{"compound": "Ti5TaC5", "space_group": "C2/m", "method": "r2SCAN", "crystal density [g/cm3]": 6.45, "energy above the convex hull of competing phases [meV per atom]": 26, "atomization energy per atom [eV/atom]": 7.25, "N(E_F) [per eV per atom]": 0.34}
{"compound": "AuHfTiO5", "space_group": "Pbcn", "method": "r²SCAN+U", "crystal density [g/cm3]": 8.24, "energy above the convex hull of competing phases [meV per atom]": 44}
{"compound": "Cr4Sb2P3", "space_group": "Pm", "method": "r²SCAN+rVV10", "crystal density [g/cm3]": 5.90, "energy above the convex hull of competing phases [meV per atom]": 37, "atomization energy per atom [eV/atom]": 3.85, "N(E_F) [per eV per atom]": 0.22}
{"compound": "OsVO4", "space_group": "I41md", "method": "r²SCAN+U", "crystal density [g/cm3]": 8.16}
{"compound": "BaCu4O5", "space_group": "C2/m", "method": "r2SCAN", "crystal density [g/cm3]": 5.45, "energy above the convex hull of competing phases [meV per atom]": 42, "atomization energy per atom [eV/atom]": 4.35}
{"compound": "ZnScO", "space_group": "P3", "method": "r2SCAN", "crystal density [g/cm3]": 5.02, "energy above the convex hull of competing phases [meV per atom]": 83, "atomization energy per atom [eV/atom]": 5.00, "N(E_F) [per eV per atom]": 0.29}
{"compound": "PtRh2Se5", "space_group": "P-1", "method": "r²SCAN+rVV10", "crystal density [g/cm3]": 8.61, "energy above the convex hull of competing phases [meV per atom]": 29, "N(E_F) [per eV per atom]": 0.12}
{"compound": "HfFe", "space_group": "Pm-3m", "method": "r2SCAN", "crystal density [g/cm3]": 12.66, "energy above the convex hull of competing phases [meV per atom]": 61, "atomization energy per atom [eV/atom]": 5.64, "N(E_F) [per eV per atom]": 0.34}
{"compound": "CuFe5N4", "space_group": "P4/mmm", "method": "r2SCAN", "crystal density [g/cm3]": 6.69, "energy above the convex hull of competing phases [meV per atom]": 176, "atomization energy per atom [eV/atom]": 4.59, "N(E_F) [per eV per atom]": 0.63}
{"compound": "AlMoPO7", "space_group": "P21/c", "method": "r²SCAN+rVV10", "crystal density [g/cm3]": 3.68, "atomization energy per atom [eV/atom]": 5.76}
{"compound": "Zn3O2(CO3)", "space_group": "P63/mmc", "method": "r²SCAN+rVV10", "crystal density [g/cm3]": 4.66, "energy above the convex hull of competing phases [meV per atom]": 238, "atomization energy per atom [eV/atom]": 4.40}
{"compound": "NbSn", "space_group": "P213", "method": "r2SCAN", "crystal density [g/cm3]": 8.70, "energy above the convex hull of competing phases [meV per atom]": 57, "atomization energy per atom [eV/atom]": 4.96, "N(E_F) [per eV per atom]": 0.41}
{"compound": "Sr4Bi6O19", "space_group": "I23", "method": "r²SCAN+rVV10", "crystal density [g/cm3]": 7.10, "energy above the convex hull of competing phases [meV per atom]": 72, "atomization energy per atom [eV/atom]": 4.31}
{"compound": "ScIrSbTe5", "space_group": "R3m", "method": "r²SCAN+rVV10", "crystal density [g/cm3]": 7.34, "energy above the convex hull of competing phases [meV per atom]": 77, "atomization energy per atom [eV/atom]": 3.95, "N(E_F) [per eV per atom]": 0.24}
{"compound": "Sc2RhO5", "space_group": "Cmcm", "method": "r2SCAN", "crystal density [g/cm3]": 4.44, "energy above the convex hull of competing phases [meV per atom]": 149, "atomization energy per atom [eV/atom]": 6.08}
{"compound": "Ru3Ge", "space_group": "P63/mmc", "method": "r2SCAN", "crystal density [g/cm3]": 11.28, "energy above the convex hull of competing phases [meV per atom]": 265, "atomization energy per atom [eV/atom]": 5.56, "N(E_F) [per eV per atom]": 0.92}
{"compound": "AuGeNbO5", "space_group": "Pca21", "method": "r2SCAN", "crystal density [g/cm3]": 8.00, "energy above the convex hull of competing phases [meV per atom]": 85, "atomization energy per atom [eV/atom]": 5.37}
{"compound": "triclinic magnesium pyroborate", "method": "r2SCAN", "crystal density [g/cm3]": 2.94, "energy above the convex hull of competing phases [meV per atom]": -19, "atomization energy per atom [eV/atom]": 6.17, "lab value": "density = 2.92 g/cm³ (triclinic)"}
{"compound": "CuIn3Si2", "space_group": "P2/m", "method": "r2SCAN", "crystal density [g/cm3]": 5.68, "energy above the convex hull of competing phases [meV per atom]": 236, "atomization energy per atom [eV/atom]": 3.21, "N(E_F) [per eV per atom]": 0.30}
{"compound": "Li3Sc5W12Si16", "space_group": "P1", "method": "PBEsol", "crystal density [g/cm3]": 8.86, "energy above the convex hull of competing phases [meV per atom]": 30, "N(E_F) [per eV per atom]": 0.35}
{"compound": "PtGe3", "space_group": "P21/m", "system": "NSP calculation", "method": "r2SCAN", "crystal density [g/cm3]": 9.17, "atomization energy per atom [eV/atom]": 4.44, "N(E_F) [per eV per atom]": 0.234}
{"compound": "CuAl2SbO6", "space_group": "R3", "method": "r²SCAN+rVV10", "crystal density [g/cm3]": 5.69, "energy above the convex hull of competing phases [meV per atom]": 148, "atomization energy per atom [eV/atom]": 5.36}
{"compound": "Ag4MoO4", "space_group": "P21/c", "system": "no spin", "method": "r2SCAN", "crystal density [g/cm3]": 7.50, "atomization energy per atom [eV/atom]": 4.16, "N(E_F) [per eV per atom]": 0.068}
{"compound": "Heusler Co2FeIn", "space_group": "Fm-3m", "method": "r2SCAN", "crystal density [g/cm3]": 9.14, "energy above the convex hull of competing phases [meV per atom]": 150, "atomization energy per atom [eV/atom]": 4.09, "N(E_F) [per eV per atom]": 0.60}